Simulation summary

HSE predicts that Hf2PbGeO8 (Cmm2) (on the lattice of Hf2SnGeO8) has a calculated minimum direct band gap of 3.318 eV.